First-principles data

Crystal  Symmetry  Case  Method  Remark  Result
FeNi$_{2}$CuN  P4/mmm  -  PBEsol  -  N(E) within ~0.4 eV of E$_{F}$ 0.944 states/eV per atom; DOS spin polarization near E$_{F}$ -38.17 %; highest zone-center phonon frequency of the computed cell 730.4 1/cm; largest on-site spin moment 2.167 Bohr magnetons
ZrB  Cmcm  -  r²SCAN  -  N(E) within ~0.4 eV of E$_{F}$ 0.617 states/eV per atom; highest zone-center phonon frequency of the computed cell 608.1 1/cm
Zr3Al3Si2C4  P-3m1  -  HSE06  -  N(E) within ~0.4 eV of E$_{F}$ 0.183 states/eV per atom; elastic stiffness c11 310.4 GPa; elastic stiffness c12 105.1 GPa; elastic stiffness c13 76.68 GPa; elastic stiffness c33 282.2 GPa; elastic stiffness c44 -7.38 GPa
RhAu$_{3}$  Pm-3m  -  LDA  -  N(E) within ~0.4 eV of E$_{F}$ 0.998 states/eV per atom; G$_{VRH}$ 33.10 GPa; VRH Young's modulus 94.42 GPa; highest zone-center phonon frequency of the computed cell 186.2 1/cm; enthalpy of mixing ΔH$_{mix}$ with respect to pure Fm-3m gold and Fm-3m rhodium 179.4 meV per atom; Poisson's ratio (Voigt–Reuss–Hill average) 0.426
Y$_{6}$C$_{2}$NO$_{3}$  C2/m  under 6 GPa  r2SCAN+SOC  -  N(E) within ~0.4 eV of E$_{F}$ 0.129 states/eV per atom
MgRhN  P4/mmm  -  HSE06  -  N(E) within ~0.4 eV of E$_{F}$ 0.394 states/eV per atom; highest zone-center phonon frequency of the computed cell 795.4 1/cm
Ru$_{3}$RhSn$_{8}$  P422  -  HSEsol+SOC  -  N(E) within ~0.4 eV of E$_{F}$ 0.393 states/eV per atom
Ti$_{3}$MoCuNi  I4/mmm  -  LDA  -  N(E) within ~0.4 eV of E$_{F}$ 1.115 states/eV per atom
BaSrAu$_{4}$Ag$_{2}$Zn$_{4}$  C2/m  under 6 GPa  PBEsol  -  N(E) within ~0.4 eV of E$_{F}$ 0.336 states/eV per atom
TlSe-type InGaSe$_{2}$  -  -  SCAN+rVV10  -  N(E) within ~0.4 eV of E$_{F}$ 0.123 states/eV per atom
AlBiO$_{2}$  C2/m  -  HSE06  -  N(E) within ~0.4 eV of E$_{F}$ 0.111 states/eV per atom
Ta$_{3}$NbAs$_{4}$Se$_{4}$  Pm  -  r²SCAN  -  N(E) within ~0.4 eV of E$_{F}$ 0.507 states/eV per atom
CuIr$_{3}$  Cmmm  -  PBEsol+SOC  -  N(E) within ~0.4 eV of E$_{F}$ 1.246 states/eV per atom
MgTi$_{2}$O$_{4}$  Fd-3m  +1% biaxial strain parallel to (110)  LDA  -  N(E) within ~0.4 eV of E$_{F}$ 0.577 states/eV per atom; strain energy 1.820 meV per atom; ⟨σ$_{∥}$⟩ (tension positive) 2.724 GPa
Mg$_{3}$Y$_{6}$Cu$_{2}$Ni  Cmmm  +0.5% biaxial strain parallel to (010)  HSE06  -  N(E) within ~0.4 eV of E$_{F}$ 0.561 states/eV per atom
Mg6NiPtPd4  I4/mmm  +1.6% uniaxial strain along [001]  HSE06  -  N(E) within ~0.4 eV of E$_{F}$ 0.234 states/eV per atom; strain energy 1.070 meV per atom; longitudinal stress in uniaxial tension (+) or compression (−) 1.427 GPa
Zn3PtSn8  Pm-3m  -  HISS  doubtful  N(E) within ~0.4 eV of E$_{F}$ 0.429 states/eV per atom
Pt4Si3Ge5  P-43m  -  optB88-vdW  -  N(E) within ~0.4 eV of E$_{F}$ 0.385 states/eV per atom; highest zone-center phonon frequency of the computed cell 282.6 1/cm
HfMoSn$_{2}$S$_{8}$  C2/m  -0.75% biaxial strain parallel to (010)  r²SCAN  -  N(E) within ~0.4 eV of E$_{F}$ 0.434 states/eV per atom; strain energy 0.788 meV per atom; ⟨σ$_{∥}$⟩ (tension positive) -0.695 GPa
Hf$_{5}$ZrC  Cm  -  AM05  -  N(E) within ~0.4 eV of E$_{F}$ 0.866 states/eV per atom
Cu$_{5}$In  P2/m  -  LDA  -  N(E) within ~0.4 eV of E$_{F}$ 0.318 states/eV per atom
TiSeTe  F-43m  -  PBEsol  -  N(E) within ~0.4 eV of E$_{F}$ 0.525 states/eV per atom; G$_{VRH}$ 15.06 GPa; VRH Young's modulus 40.41 GPa; elastic stiffness c11 58.79 GPa; elastic stiffness c12 34.45 GPa; elastic stiffness c44 17.36 GPa
HfPdSn  Cmcm  -  r²SCAN  -  N(E) within ~0.4 eV of E$_{F}$ 0.591 states/eV per atom
YLuCo$_{2}$  Pm  -  LDA  -  N(E) within ~0.4 eV of E$_{F}$ 1.125 states/eV per atom